Calculated properties

With r²SCAN, we obtain for a complex of N on the C site and a C vacancy in 4H-carborundum [P6_3mc, hexagonal] (hk configuration on C sites, total magnetic moment 1 μ_B for q = +2 and 0 μ_B for q = +1) (remark: a lower electronic state was found; the pair isn't bound at some charges; such energies were too low in their lab check) a vertical emission energy for radiative capture of an electron by the defect in charge state +2 of 0.95 eV, a vertical photoionization energy for electron emission from charge state +1 of 2.32 eV, a vertical optical emission energy, defect to valence band, charge +1 before capture of 0.29 eV and a Franck-Condon photoionization energy for hole release from charge +2 of 1.66 eV.

With HSE, we obtain for Hg on the Ga site in zinc-blende gallium monophosphide [F-43m, cubic] (total magnetic moment 1 μB for q = 0 and 0 μB for q = -1) (remark: depends on the cell's size; from an extrapolated curve; such barriers missed their lab check, and real ones can be far lower) a classical h⁺ capture barrier (CCD curve crossing, q_initial = -1) of 0.07 eV.

With r2SCAN ΔSCF on HSE06 geometries, we obtain for a Zn atom (bonded to 2 O at 1.93 to 1.96 Å, 1 Zn at 2.57 Å and 1 Al at 2.64 Å; 1.7 Å from the defect's centre; 0.7 Å into the amorphous In3GaZn2O8 from the interface) at an O vacancy (charge 0; 0.4 Å into the amorphous Al2O3 from the interface) in a stack of amorphous Al2O3 on amorphous In3GaZn2O8 (remark: atoms' shifts narrowly missed their lab check; one small model of the interface) a ΔBE (Zn 2p, same atom, with defect minus without) of 0.04 eV.

Calculations on the reaction Zr(C2H5)CpCl2* → ZrCpCl2* + C2H5* on Al-terminated D023-ZrAl3(110) with optB88-vdW//rev-vdW-DF2 (remark: this method puts whole depositions too far uphill; a bond is so stretched that an adsorbate may be little more than its pieces) yield a ΔE of reaction with adsorbates at infinite separation of -0.52 eV.

Calculations on a lone iridium adatom on monolayer MoS2 with transition-state theory on HSE06//r2SCAN+rVV10 (remark: the same calculation in r2SCAN+rVV10 missed its lab check on barriers; the prefactor is assumed, and may be tenfold off) yield a single-path hopping rate in the most favorable direction at 25 °C of 1.6e-05 s⁻¹, a single-path hopping rate in the most favorable direction at 100 °C of 0.068 s⁻¹, a single-path hopping rate in the most favorable direction at 250 °C of 1000 s⁻¹ and a single-path hopping rate in the most favorable direction at 400 °C of 230000 s⁻¹.

With rev-vdW-DF2 on r2SCAN+rVV10 geometries, we obtain for the reaction Si-O + H2S → Si-SH + H-O of one molecule with one Si-O bond in amorphous La2Si2O7 (at one 1.61 Å bond picked for a low transition state, with the attacked Si bonded to 4 O, and the leaving O to 1 Si and 2 La at angles of 99° and 109° to the bond) (remark: barely checked against measurements; a learned potential made the glass; other bonds change too; probably about 0.2 eV too low, to judge by coupled cluster on molecules; the search is unsure in glasses with a metal; the attacked bond doesn't fully break) an E_TS (vs. free gas + empty glass) of 1.66 eV.

With HSE, we obtain for an As vacancy near the Al2O3/Ga-terminated GaAs(001) interface (distance into GaAs from interface 1 of 7.6 Å, interface 1 being the upper (001) face of GaAs with cation termination, against Al2O3, neighbours 4 Ga) (remark: one site in one model; the defect moves or rebonds away from this site) a total spin moment in charge state -3 of 0.00 μ_B and a shortest Ga···Ga separation across the vacancy, charge state -3 of 2.41 Å.

Calculations on one impact of a neutral 50 eV Ar atom on clean W(110) (arriving at 90° to the surface plane, directed at a point 0.1 Å from the center of the broadest gap among the uppermost atoms, line of approach 1.57 and 1.73 Å from two top tungsten atoms, target at 0 K, depths beneath the host's outermost atom, negative toward the vacuum) with r2SCAN molecular dynamics (remark: one trajectory, not a mean) yield a projectile–nearest-atom separation at 141.6 fs of 4.66 Å.

With r2SCAN + T-matrix and Boltzmann transport, we obtain for Co on the Al site in w-aluminium nitride (defect charge +1, spin moment 5 μ_B, concentration 1·10²⁰ cm⁻³, neglecting scattering by free electrons and holes) (remark: this method missed its lab check on dopants that give free carriers; the defect's scattering is probably a little low; leaves out scattering by the defect's spin or reorientation) a ⟨τ_ph-def⁻¹⟩ at 2 THz of 0.29 ns⁻¹, a ⟨τ_ph-def⁻¹⟩ at 3 THz of 1.8 ns⁻¹, a ⟨τ_ph-def⁻¹⟩ at 4 THz of 7.9 ns⁻¹, a ⟨τ_ph-def⁻¹⟩ at 6 THz of 120 ns⁻¹, a ⟨τ_ph-def⁻¹⟩ at 8 THz of 81 ns⁻¹ and a ⟨τ_ph-def⁻¹⟩ at 12 THz of 95 ns⁻¹.

With HSE06 on r2SCAN geometries, we obtain for an O atom (bonded to 2 Ga at 1.81 to 1.83 Å) (the higher in coupling of 2 such) in amorphous In-Ga-O with In:Ga = 1:5 (sample 6, generated by quenching, no defect introduced) (remark: such values missed their lab check; a learned potential made the glass) a nuclear quadrupole coupling constant C_Q of ¹⁷O of 5.77 MHz.

With r²SCAN, we obtain for an interstitial C atom at the Σ5 (310)[001] symmetric tilt boundary of L1₂ Al3Sc (1 solute atom per 1.06 nm²) (remark: not checked against measurements) a Δ(2γ_int) per solute atom in the Rice-Wang model, solute in the as-cleaved position (negative = embrittling) of -0.01 eV, an areal change in separation energy caused by the solute, with no solute rearrangement to other sites on the fracture surface of 0.00 J/m2 and an E_FS^seg (interstitial site in bulk Al3Sc, solute unmoved by the cleavage, negative = binding) of -0.88 eV.

With binary-encounter-Bethe (BEB) theory on G0W0 levels//ωB97X-D3(BJ), we obtain for gaseous ZrCl4(OMe2) (name: tetrachloro(dimethyl ether)zirconium) (remark: not checked against measurements) an electron-impact ionization rate constant (Maxwellian EEDF, T_e = 2 eV) of 4.4e-16 m³/s, an electron-impact ionization rate constant (Maxwellian EEDF, T_e = 3 eV) of 4.4e-15 m³/s, an electron-impact ionization rate constant (Maxwellian EEDF, T_e = 5 eV) of 3.2e-14 m³/s and an electron-impact ionization rate constant (Maxwellian EEDF, T_e = 10 eV) of 1.8e-13 m³/s.

With HSE, we obtain for Ni on Zr's site in monoclinic ZrO2 [P21/c] (charge -2, spin 1, about C1 symmetry, nucleus: Zr with 7 O at 1.97 to 2.33 Å, 3.8 Å from the atom with the most spin) a spin density integrated over the atom's Voronoi cell of 0.005 electrons, a s-orbital spin population in the atom's PAW sphere of 0.001 electrons and a d-orbital spin population in the atom's PAW sphere of 0.004 electrons.

With HSE06 on r2SCAN geometries, we obtain for an O atom (bonded to 1 In and 2 Ga; 2.36 Å from the defect) at an O vacancy holding one H (charge +1; as H on metal; the missing O was bonded to 2 In and 2 Ga; nearest metals Ga at 1.6 Å, In at 2.2 Å, In at 2.3 Å, Ga at 2.6 Å and Ga at 3.6 Å) in amorphous In-Ga oxide (In:Ga = 1:1) (remark: such values missed their lab check; a learned potential made the glass) a nuclear quadrupole coupling constant C_Q of ¹⁷O of 5.63 MHz.

Calculations on Hf on In's site next to N on O's site in bixbyite In2O3 [Ia-3] (in its lowest form at each charge) with DD-r2SCAN (remark: the pair may not be bound; not checked against measurements) yield a relaxation volume of the defect with charge +1, electron chemical potential at the VBM of 1.8 Å³ and a relaxation volume ΔV_rel of the +1 charge state, Fermi energy at the conduction band edge of 7.5 Å³.

With HSE, we obtain for a complex of B on the Ga site and a Ga vacancy in zinc-blende gallium monoarsenide (charge -2, spin 1/2, about Cs symmetry, nucleus: Ga with 4 As at 2.44 to 2.50 Å, 2.5 Å from the atom with the most spin, mean of 2 alike) a spin density integrated over the atom's Voronoi cell of 0.013 electrons, a s-orbital spin population in the atom's PAW sphere of -0.003 electrons, a site-projected net spin of p character (PAW sphere) of 0.002 electrons and a d-orbital spin population in the atom's PAW sphere of 0.008 electrons.

With HSE06 on r2SCAN geometries, we obtain for an Ge atom dissolved interstitially in amorphous Zr2Al2O7 (Fermi energy at midgap) (remark: not checked against measurements; a learned potential made the glass) a thermodynamically stable charge state of 4 e.

Calculations on an O atom (bonded to 2 In and 1 Zn at 1.89 to 2.13 Å) in amorphous In-Ga-Zn-O (In:Ga:Zn = 1:1:2) (sample 8, generated by quenching, no defect introduced) with HSE06 on r2SCAN geometries (remark: such values missed their lab check; a learned potential made the glass) yield a nuclear quadrupole coupling constant C_Q of ¹⁷O of 4.09 MHz.

With RPBE//r2SCAN+rVV10, we obtain for the etch step *TiF + HCl(g) → *TiF-Cl + H (on 1 O) (HCl splitting its H-Cl bond) on fluorinated anatase-phase TiO2(001) with 4.7 nm⁻² of terminal F (1.28 nm² slab cell) (remark: not checked against measurements; a higher saddle may lie on the way; the saddle covers only a later part of the step) a forward activation barrier starting from the adsorbed reactant of 0.22 eV, an apparent activation barrier relative to the separated reactants of 0.59 eV and an effective barrier, defined as the largest rise from any state to a later state of 0.59 eV.

With RPBE on r2SCAN geometries, we obtain for Al on a lattice site in Ag (metallic silver) [Fm-3m, cubic] (remark: not checked against measurements) a dissolution energy of Al, referenced to bulk Al of -0.05 eV.

Calculations on the reaction Hf(N(CH3)2)3(Cp)* → Hf(cyclo[CCHCHCHCH])(N(CH3)2)3* + H* on Si-terminated HfSi(210) (axes b < c < a) with optB88-vdW//rev-vdW-DF2 (remark: this method puts whole depositions too far uphill; an adsorbate's ring lies on the surface, and has nearly left its metal) yield a ΔE of reaction with adsorbates at infinite separation of -1.05 eV.

Calculations on the reaction MoH2Cp2* → MoH2(cyclo[CCHCHCHCH])(Cp)* + H* on Si-terminated tetragonal MoSi2(112) precovered with 4.8 CH3 per nm² (slab cell with a surface area of 1.65 nm²) with r2SCAN+rVV10//rev-vdW-DF2 (remark: the same calculation in rev-vdW-DF2 missed its lab check on clean surfaces' barriers) yield an activation energy (E_a) relative to the adsorbed reactant state of 1.60 eV and a transition-state energy referenced to the vapor-phase reactant of 1.10 eV.

Calculations on an O atom (bonded to 1 In and 2 Ga; 3.60 Å from the defect) at an O vacancy (charge 0; the missing O was bonded to 2 In and 2 Ga; nearest metals In at 1.8 Å, Ga at 2.1 Å, Ga at 2.1 Å, In at 2.6 Å and Ga at 3.3 Å) in amorphous In-Ga-O with In:Ga = 1:2 with LAK on r2SCAN geometries (remark: such values missed their lab check; a learned potential made the glass) yield a nuclear quadrupole coupling constant C_Q of ¹⁷O of 4.66 MHz.

Calculations on an O atom (neighbours Ga at 1.86 Å (which has 4 O), Ga at 2.04 Å (5 O), Zn at 2.14 Å (5 O), In at 2.41 Å (6 O); 2.33 Å from the defect) at an O vacancy (charge +2; the missing O was bonded to 2 Ga and 1 Zn; nearest metals Ga at 2.0 Å, Zn at 2.2 Å, Ga at 2.2 Å, Ga at 2.9 Å and Ga at 2.9 Å) in amorphous In-Ga-Zn-O (In:Ga:Zn = 1:3:2) (1 eV smearing, energy calibration from the experimental ZnO peak position) with r2SCAN with half a core hole (remark: not checked against measurements; a learned potential made the glass) yield a σ_peak (O K-edge absorption, 1st of 2 peaks) of 1.30 Mb and a σ_abs at O K-edge peak 2 of 2 of 0.91 Mb.

Calculations on AlP (aluminum monophosphide) [F-43m, cubic] (under (111)[-1-12] shear, all other stress components relaxed) with r²SCAN (remark: past the first instability in r2SCAN) yield a length of the most stretched Al–P bond at 28% shear strain of 2.468 Å, a length of the most stretched Al–P bond at 31.5% shear strain of 2.504 Å, a length of the most stretched Al–P bond at 32.9% shear strain of 2.520 Å, a length of the most stretched Al–P bond at 35% shear strain of 2.547 Å and a length of the most stretched Al–P bond at 38.5% shear strain of 2.586 Å.

With transition-state theory on r2SCAN+rVV10 with PBEsol's prefactor, we obtain for a single Zn adatom on Hf(0001) (remark: this method missed its lab check on barriers; the slab's magnetism may be an artefact) a single-path hopping rate in the most favorable direction at 25 °C of 2.9e+08 s⁻¹, a single-path hopping rate in the most favorable direction at 100 °C of 1.7e+09 s⁻¹, a single-path hopping rate in the most favorable direction at 250 °C of 1.3e+10 s⁻¹ and a single-path hopping rate in the most favorable direction at 400 °C of 4.2e+10 s⁻¹.

Calculations on Mn substituting for Al at the coincidence interface of NiAl(110) with Si-terminated 3C-SiC(111) (one solute atom per 1.16 nm², matched at 10:14 surface cells, rotated by 10.9°, SiC strained by 1.4% and -0.6%) with GGA-PBEsol (remark: not checked against measurements; an idealized interface, with no sites tried inside the SiC) yield a lowest segregation energy, referenced to a substitutional site in bulk NiAl (negative values favour segregation) of -0.14 eV.

With r2SCAN-D4//ωB97X-D3(BJ), we obtain for gaseous Hf(OMe)3(OSiMe3) (name: trimethoxo(trimethylsiloxo)hafnium) (remark: not checked against measurements; the ion is at best metastable) an electron affinity E(optimized neutral) − E(optimized anion) of -0.51 eV and a vertical detachment energy of the anion of 1.31 eV.

Calculations on V_C near the interface of SiO2 on the polar faces of 4H-SiC, model 3 (3.2 Å inside 4H-SiC from interface 2, where its C face (000-1) meets SiO2, site bonded to 4 Si) with HISS (remark: one site in one model; a nearby site is lower; a lower state of another sort isn't counted; includes a wider rearrangement of the stack; involves a charge that breaks a bond of the interface's own; the same calculation in HSE06 missed its lab check) yield an effective correlation energy U_eff at charge state +1 of -0.45 eV.

With PBEsol on HSE06 geometries, we obtain for Os on the Hf site in baddeleyite-type hafnium dioxide (charge -3, spin 1/2, about C1 symmetry, nucleus: Hf with 7 O at 2.05 to 2.21 Å, 3.52 Å from the atom with the most spin, mean of 2 alike) (remark: this charge is never the stable one) a spin density integrated over the atom's Voronoi cell of 0.005 electrons.

Calculations on a Si atom (in Cl3Si; bonded to 3 Cl, and to O of the surface) of the adsorbed product of the step Si2Cl6 → SiCl3* + SiCl3* (SiCl3 = trichlorosilyl) on pristine (10-10)-oriented slab of wurtzite-phase ZnO (θ = 0.75 nm⁻²) with HSE06 ΔSCF on r2SCAN+rVV10 geometries (remark: not checked against measurements; the product may have lower forms) yield a Si 2p3/2 CLS vs. the Si site with 3 Cl and one Si as bonded neighbors in gas-phase Si2Cl6 of -0.53 eV.

With PBEsol on r2SCAN geometries, we obtain for interstitial Ni diffusion in Ta4N5 [I4/m, tetragonal] (remark: not checked against measurements) a migration barrier E_m (∥ [001]) of 5.41 eV, an upper bound on the barrier to 3D long-range migration, E_m of 5.41 eV and a formation energy of the highest transition state for Ni migration, referenced to bulk Ni of 7.27 eV.